Calculated properties

r2SCAN gives a free-standing 1.24 nm thick (111) film of Cu [Fm-3m, no. 225] (6 atomic layers, with 9 Cl atoms/nm² adsorbed in an ordered layer on the top face, 300 K, current along [10-1], by projection on atomic spheres) (remark: the adsorbed atoms are so close that they probably repel and overlap) a relative contribution of adsorbed chlorine to the ballistic conductance of 7.6 %, a layer-resolved ballistic conductance fraction (layer 1 from the top) of 13.5 %, a layer-resolved ballistic conductance fraction (layer 2 from the top) of 15.5 %, a layer-resolved ballistic conductance fraction (layer 3 from the top) of 15.8 %, a layer-resolved ballistic conductance fraction (layer 4 from the top) of 16.0 % and a layer-resolved ballistic conductance fraction (layer 5 from the top) of 15.4 %.
r2SCAN predicts that a free-standing 0.83 nm diameter [100] nanowire of Nb3Al [Pm-3n, no. 223] (16 atoms per repeat, as Al4Nb12, 300 K, current along the wire, by projection on atomic spheres) (remark: magnetic here, unlike the bulk, perhaps spuriously; another spin state competes; another spin state is nearly tied, and may conduct very differently; very sensitive to the Fermi level) has a fraction of the ballistic conductance carried by undercoordinated atoms of 95.0 %.
r2SCAN predicts that a free-standing 1.13 nm thick (112) film of NbAs [I4_1md, no. 109] (10 atomic layers, unlike faces with the top one Nb-terminated, with 3.2 Cl atoms/nm² adsorbed in an ordered layer on the top face, 300 K, current along [1-10], by projection on atomic spheres) (remark: magnetic here, unlike the bulk, perhaps spuriously; functionals differ widely on its moments; very sensitive to the Fermi level) has a fraction of the ballistic conductance carried by layer 6 from the top (As) of 1.2 %, a fraction of the ballistic conductance carried by layer 7 from the top (Nb) of 15.3 %, a fraction of the ballistic conductance carried by layer 8 from the top (As) of 1.6 %, a fraction of the ballistic conductance carried by layer 9 from the top (Nb) of 22.0 % and a fraction of the ballistic conductance carried by layer 10 from the top (As) of 1.5 %.
r2SCAN gives a free-standing 1.02 nm diameter [100] nanowire of TiSi [Pnma, no. 62] (36 atoms per repeat, as Ti18Si18, 300 K, current along the wire, by projection on atomic spheres) (remark: magnetic here, unlike the bulk, perhaps spuriously; functionals differ widely on its moments) a fraction of the ballistic conductance carried by undercoordinated atoms of 74.0 %.
r2SCAN predicts that a free-standing 1.28 nm thick (100) film of NiSi [Pnma, no. 62] (20 atomic layers, both faces Si-terminated and cut 0.87 Å above the next Ni layer, with 5.4 O atoms/nm² adsorbed in an ordered layer on the top face, 300 K, current along [010], by projection on atomic spheres) has a fraction of the ballistic conductance carried by layer 18 from the top (Ni) of 10.3 %, a fraction of the ballistic conductance carried by layer 19 from the top (Ni) of 12.8 % and a fraction of the ballistic conductance carried by layer 20 from the top (Si) of 3.3 %.
r2SCAN gives a free-standing 0.63 nm thick (10-11) film of Re [P6_3/mmc, no. 194] (6 atomic layers, both faces Re-terminated and cut 0.35 Å above the next layer, 300 K, current along [1-210], by projection on atomic spheres) a layer-resolved ballistic conductance fraction (layer 1 from the top) of 18.9 %, a layer-resolved ballistic conductance fraction (layer 2 from the top) of 18.8 %, a layer-resolved ballistic conductance fraction (layer 3 from the top) of 12.3 %, a layer-resolved ballistic conductance fraction (layer 4 from the top) of 12.3 %, a layer-resolved ballistic conductance fraction (layer 5 from the top) of 18.7 % and a layer-resolved ballistic conductance fraction (layer 6 from the top) of 18.9 %.
r2SCAN gives a free-standing 0.93 nm diameter [010] nanowire of Ru2Si [Pnma, no. 62] (21 atoms per repeat, as Ru14Si7, 300 K, current along the wire, by projection on atomic spheres) (remark: magnetic here, unlike the bulk, perhaps spuriously; functionals differ widely on its moments; another spin state competes) a fraction of the ballistic conductance carried by undercoordinated atoms of 83.0 %.
r2SCAN gives a free-standing 3.11 nm thick (110) film of CuAl2 [I4/mcm, no. 140] (29 atomic layers, both faces Al-terminated and cut 1.35 Å above the next Al layer, with 4.9 H atoms/nm² adsorbed in an ordered layer on the top face, 300 K, current along [001], by projection on atomic spheres) a relative contribution of adsorbed hydrogen to the ballistic conductance of 0.1 %, a fraction of the ballistic conductance carried by layer 1 from the top (Al) of 2.2 %, a fraction of the ballistic conductance carried by layer 2 from the top (Al) of 1.3 %, a fraction of the ballistic conductance carried by layer 3 from the top (Cu) of 6.5 %, a fraction of the ballistic conductance carried by layer 4 from the top (Al) of 1.2 % and a fraction of the ballistic conductance carried by layer 5 from the top (Al) of 2.9 %.